First-principles data

Q: What does r²SCAN give for a single oxygen vacancy near the interface between (100)-oriented orthorhombic HfO<sub>2</sub> and the amorphous SiO<sub>2</sub> beneath it (o-HfO<sub>2</sub>, d = 4.5 Å from interface 1, 3 Hf neighbours) (remark: one site in one model; a nearby site is lower; a lower state of another sort isn't counted; the same calculation in HSE06 missed its lab check)?
A: The thermodynamic transition level (+2/+1) with respect to the valence band maximum of orthorhombic HfO<sub>2</sub> is 2.98 eV.

Task: estimate the HSE result for a single oxygen vacancy near the interface between (100)-oriented orthorhombic HfO<sub>2</sub> and the amorphous Al<sub>2</sub>O<sub>3</sub> beneath it (0.1 Å into orthorhombic HfO<sub>2</sub> from interface 2, site bonded to 1 Al + 2 Hf) (remark: one site in one model; a metastable level; this method missed its lab check).
Answer: thermodynamic transition level (+2/+1) with respect to the valence band maximum of orthorhombic HfO<sub>2</sub> 4.63 eV, adiabatic (+2/+1) trap level below the orthorhombic HfO<sub>2</sub> conduction band 1.41 eV, Fermi level above the amorphous Al<sub>2</sub>O<sub>3</sub> VBM at which charge states +2 and +1 have equal formation energy 4.13 eV, E<sub>CBM</sub>(a-Al<sub>2</sub>O<sub>3</sub>) − ε(+2/+1) 1.31 eV, thermodynamic transition level (+1/0) with respect to the valence band maximum of orthorhombic HfO<sub>2</sub> 3.89 eV and adiabatic (+1/0) trap level below the orthorhombic HfO<sub>2</sub> conduction band 2.14 eV